Simulation summary

The reaction O-Si(nPr)Cl2* + H → O-SiCl2* + C3H8 (ligand's removal by a hydrogen atom; following O-H* + Si(nPr)Cl3 → O-Si(nPr)Cl2* + HCl; the grafted Si is bonded to one O of the surface) on α-cristobalite SiO2(101) with single silanols (one OH per surface Si) at 4.9 per nm² (lateral cell area of 1.63 nm²) was studied in r2SCAN+rVV10, where its ZPE correction to the activation barrier, relative to the adsorbed state equals 0.05 eV, its zero-point energy correction to the transition-state energy relative to the separated reactants equals 0.07 eV, its zero-point vibrational energy (ZPVE) correction to the adsorption energy of the reactant before it reacts equals 0.02 eV and its change in the reaction energy on including ZPE, for separated reactants going to separated products equals 0.22 eV.
The etch step (*C)SiH3 + H(g) → *C• + SiH4(g) (H• breaking the last Si-C back bond, from the Si side; once the site has reacted with 2 H2) on (0001)-oriented 4H-SiC in which every outermost silicon atom carries one hydrogen atom (0.98 nm² slab model) was studied in r2SCAN+rVV10 (remark: on the hexagonally stacked one of this polytype's two terraces; other bonds change too), where its zero-point energy correction to the barrier relative to the adsorbed reactant equals 0.02 eV and its ZPE correction to the transition-state energy relative to the separated reactants equals 0.03 eV.
Within r2SCAN+rVV10, the reaction GaCl3(g) + H* → GaCl2* + HCl(g) (exchange with a surface group; the two bonds swap partners) at a surface Si atom on H-terminated Si(110) (lateral cell area of 1.25 nm²) (remark: other bonds change too) is found to have a ZPE correction to the activation barrier, relative to the adsorbed state of -0.10 eV, a zero-point energy correction to the transition-state energy relative to the separated reactants of -0.09 eV and a change in the reaction energy on including ZPE, for separated reactants going to separated products of -0.04 eV.
The etch step *AlH2 + *H → AlH3(g) (the Al is an adatom, and takes H from the terrace) on Al(111) with a terrace H coverage of 3.6 nm⁻² (A = 1.10 nm² per surface cell) was studied in r2SCAN+rVV10 (remark: the saddle may be that of another motion), where its ΔZPE‡ equals -0.02 eV.
Within r2SCAN+rVV10, the reaction Co(C5H5)(CO)* → Co(C5H5)* + CO* (further dissociation; following CoCp(CO)2 → Co(C5H5)(CO)* + CO*; the grafted Co is bonded to three Ir of the surface) on clean iridium (111) surface (lateral cell area of 1.02 nm²) (remark: a structure isn't fully relaxed; other bonds change too; the saddle may be that of another motion) is found to have a zero point energy correction to the activation barrier from the path's start of 0.00 eV.
Within r2SCAN+rVV10, the etch step *TaBr3 + *Br → TaBr4(g) (the Ta is an adatom, and takes Br from the terrace) on Ta(110) with 3.3 Br per nm² on its terrace (1.23 nm² cell) (remark: a structure isn't fully relaxed; its electronic state is in doubt; the saddle may be that of another motion) is found to have a ΔZPE‡ of -0.01 eV.
The etch step HF(g) → F (on 1 In) + H (on 1 As) (HF splitting its H-F bond, starting over In and As) on bare (110)-oriented In0.5Ga0.5As substrate (1.46 nm² slab model) was studied in r2SCAN+rVV10 (remark: the alloy is an ordered stand-in), where its zero-point energy correction to the barrier relative to the adsorbed reactant equals -0.12 eV, its ZPE correction to the transition-state energy relative to the separated reactants equals -0.08 eV, its zero-point vibrational energy (ZPVE) correction to the pre-reaction adsorption energy equals 0.04 eV and its ΔZPE_rxn (separated reactants → product) equals -0.01 eV.
Within r2SCAN+rVV10, the reaction O-H* + O-ZnEt* → (O)2Zn* + C2H6 (later ligand exchange; following O-H* + ZnEt2 → O-ZnEt* + C2H6; the grafted Zn is bonded to one O and one OH of the surface) on OH-covered bixbyite In2O3(111), bridging OH site density 3.4 per nm² (lateral cell area of 1.78 nm²) (remark: the saddle covers only part of the step) is found to have a zero-point energy difference between transition state and initial state of -0.10 eV.
The etch step (*Ge)2SiCl2 + HCl(g) → (*Ge)SiCl3 + *GeH (HCl breaking the Si-Ge back bond; once the site has reacted with 1 HCl) on Si0.5Ge0.5(100)-(2×1), with one Cl on each dimer atom (at the Si that starts bonded to Cl at 2.05, Cl at 2.07, Ge at 2.40 and Ge at 2.41 Å, whose 2.41 Å bond breaks, 1.22 nm² cell) was studied in r2SCAN+rVV10 (remark: includes the strain of a crowded layer; one random arrangement of the alloy), where its zero-point energy correction to the barrier relative to the adsorbed reactant equals -0.07 eV, its ZPE correction to the transition-state energy relative to the separated reactants equals -0.05 eV and its zero-point vibrational energy (ZPVE) correction to the pre-reaction adsorption energy equals 0.02 eV.
The reaction AlMe3 → AlMe2* + Me* (dissociative adsorption) on bare monoclinic HfO2(-111) (lateral cell size 1.31 nm²) was studied in r2SCAN+rVV10, where its ZPE correction to the activation energy relative to the adsorbed state equals -0.03 eV, its zero-point energy correction to the transition-state energy relative to the separated reactants equals 0.00 eV, its ΔZPE of adsorption prior to reaction equals 0.03 eV and its zero-point correction to the reaction energy (from the separated reactants to the product) equals 0.02 eV.
Within r2SCAN+rVV10, the ligand transfer F* + AlCl(CH3)2 → CH3* + AlFCl(CH3), which hands CH3 to a top Al atom (originally bonded to 5 F) on amorphous-state AlF3 (A = 1.39 nm² per surface cell) (remark: one site of one small amorphous model) is found to have a ZPE correction to the activation energy from the adsorbed state of -0.03 eV, a zero-point energy correction to the transition-state energy, relative to the separated reactants of 0.04 eV, a ΔZPE_ads (before reaction) of 0.06 eV and a zero-point correction to ΔE_r, non-interacting reactants to non-interacting products of 0.01 eV.
The etch step *MoO2 + *O → MoO3(g) (the Mo is an adatom, and takes O from the terrace) on Mo(110) with a terrace O coverage of 0.9 nm⁻² (A = 1.12 nm² per surface cell) was studied in r2SCAN+rVV10, where its ΔZPE‡ equals -0.04 eV and its zero-point correction to the reaction energy to the separated products equals -0.02 eV.